| compound | space group | system | functional | result | observed |
|---|---|---|---|---|---|
| δ-AuSn | P63/mmc | - | PBE+D3(BJ) | elastic constant C13 60.72 GPa; elastic constant C33 157.3 GPa; elastic constant C44 29.70 GPa; isotropic Poisson ratio (VRH) 0.380; polycrystalline P-wave velocity 3.170 km s⁻¹; transverse acoustic velocity vT in polycrystalline form 1.397 km s⁻¹ | Poisson's ratio = 0.3 (δ, polycrystal, resonance) |
| SnPtS₄ | P3̄m1 | - | LDA | elastic constant C13 36.94 GPa; elastic constant C33 44.14 GPa; elastic constant C44 24.60 GPa; isotropic Poisson ratio (VRH) 0.258 | - |
| Sc₂O₂Se | I4̄m2 | - | PBE | elastic constant C13 73.53 GPa; elastic constant C33 178.0 GPa; elastic constant C44 17.60 GPa; isotropic Poisson ratio (VRH) 0.380 | - |
| Mg₂HgSeTe₂ | I4̄m2 | - | PBEsol | elastic constant C13 35.74 GPa; elastic constant C33 44.41 GPa; elastic constant C44 19.03 GPa; isotropic Poisson ratio (VRH) 0.354; polycrystalline P-wave velocity 3.368 km s⁻¹; transverse acoustic velocity vT in polycrystalline form 1.601 km s⁻¹ | - |
| Sc₃In₂N₅ | I4/mmm | - | PBE | elastic constant C13 119.1 GPa; elastic constant C33 291.2 GPa; elastic constant C44 133.8 GPa; isotropic Poisson ratio (VRH) 0.231; polycrystalline P-wave velocity 7.569 km s⁻¹; transverse acoustic velocity vT in polycrystalline form 4.476 km s⁻¹ | - |
| MoNbN₂ | P4/mmm | - | PBEsol | elastic constant C13 162.3 GPa; elastic constant C33 710.6 GPa; elastic constant C44 39.28 GPa; isotropic Poisson ratio (VRH) 0.370 | - |
| HfTiN2 | P4/mmm | - | LDA | elastic constant C13 115.9 GPa; elastic constant C33 689.0 GPa; elastic constant C44 146.0 GPa; isotropic Poisson ratio (VRH) 0.243; polycrystalline P-wave velocity 7.388 km s⁻¹; transverse acoustic velocity vT in polycrystalline form 4.307 km s⁻¹ | - |
| LiInTe₂ (lithium indium ditelluride) | P4̄m2 | - | PBE | elastic constant C13 18.88 GPa; elastic constant C33 31.53 GPa; elastic constant C44 12.63 GPa | - |
| Janus SnSSe | - | - | PBE+D3(BJ) | elastic constant C13 15.87 GPa; elastic constant C33 31.68 GPa; elastic constant C44 11.24 GPa; isotropic Poisson ratio (VRH) 0.247 | - |
| TiSi₃C₄ | P4̄m2 | - | GFN1-xTB (tight binding) | elastic constant C13 133.3 GPa; elastic constant C33 259.0 GPa; elastic constant C44 83.76 GPa; isotropic Poisson ratio (VRH) 0.299; polycrystalline P-wave velocity 9.513 km s⁻¹; transverse acoustic velocity vT in polycrystalline form 5.092 km s⁻¹ | - |
| SnSi4C5 | P3m1 | - | GFN1-xTB (tight binding) | elastic constant C13 81.99 GPa; elastic constant C33 422.6 GPa; elastic constant C44 92.20 GPa | - |
| TaVC₂ | P4/mmm | - | PBEsol | elastic constant C13 117.8 GPa; elastic constant C33 749.8 GPa; elastic constant C44 184.8 GPa | - |
| In₄Se₃S | P3m1 | - | PBE+D3(BJ) | elastic constant C13 13.28 GPa; elastic constant C33 39.66 GPa; elastic constant C44 9.33 GPa; isotropic Poisson ratio (VRH) 0.277 | - |
| NbC (columbium carbide) | P6₃/mmc | constrained to the NbN lattice | PBEsol | elastic constant C13 318.8 GPa; elastic constant C33 662.7 GPa; elastic constant C44 175.1 GPa; isotropic Poisson ratio (VRH) 0.321; polycrystalline P-wave velocity 8.619 km s⁻¹; transverse acoustic velocity vT in polycrystalline form 4.428 km s⁻¹ | unstrained NbC (cubic, Fm-3m): Poisson's ratio = 0.22 (293 K) |
| InGa3S4 | P3m1 | - | PBE+D3(BJ) | elastic constant C13 11.73 GPa; elastic constant C33 38.11 GPa; elastic constant C44 10.93 GPa; isotropic Poisson ratio (VRH) 0.246 | - |
| δ-WN | P-6m2 | - | PBEsol | elastic constant C13 280.1 GPa; elastic constant C33 757.2 GPa; elastic constant C44 126.4 GPa; isotropic Poisson ratio (VRH) 0.306; polycrystalline P-wave velocity 6.334 km s⁻¹; transverse acoustic velocity vT in polycrystalline form 3.349 km s⁻¹ | - |